DFT results

Compound & Case & Theory & Remark & (0/-1) charge transition level above the VBM of amorphous Si3N4 [eV] & Trap level (0/-1) below EC of a-Si3N4 [eV] & (0/-1) charge transition level above the VBM of amorphous SiO2 [eV] & Trap level (0/-1) below EC of a-SiO2 [eV] \\
\hline
W on Si's site near the interface of SiO2 on Si3N4 & 1.2 Å into the amorphous SiO2 from interface 2, at a site bonded to 1 N + 3 O & HSE06 & one site in one model; a metastable level; includes a wider rearrangement of the stack; this method missed its lab check & 3.52 & 0.92 & 5.86 & 1.62 \\